Simulation summary

* a-SiO₂ (4.1 OH/nm²), reaction O-[C4H12NSi]* + Ru(EtCp)(NC4H4) → O-Ru(NC4H4)* + [C4H12NSi]EtCp (Ru(EtCp)(NC4H4) = (ethylcyclopentadienyl)(pyrrolyl)ruthenium) at a full inhibitor layer of bis(dimethylamino)dimethylsilane (bound by SiMe2(NMe2)2 + H* → SiC4H12N* + C2H7N; 2.1 per nm²), less one molecule per cell,, supercell area 1.45 nm², p_gas = 10 Pa: transition-state theory on ωB97M-V//r2SCAN+rVV10 (remark: not checked against measurements; from a constrained structure, not a true saddle; one patch of a glass that a learned potential made; the final products' energy is unknown; the reference layer relaxed to a lower form; the slab has a lower form; with estimated vibrations) log10 of the site-normalized net reaction rate in s⁻¹ at 150 °C, with competing channels neglected -50.1, log10 of the site-normalized net reaction rate in s⁻¹ at 250 °C, with competing channels neglected -40.9, log10 of the site-normalized net reaction rate in s⁻¹ at 350 °C, with competing channels neglected -34.7